Simulation summary

When AgCl₃ (space group #166) is calculated with r²SCAN, the ΔEf is -0.33 eV atom⁻¹.

We ran PBEsol on MoPtO₄ (space group #109) and found that its ΔEf is -1.23 eV atom⁻¹.